r2SCAN run on bismuth pyrostannate [P4₁2₁2, #92], (100) surface finished: valence band maximum below the vacuum level = 6.43 eV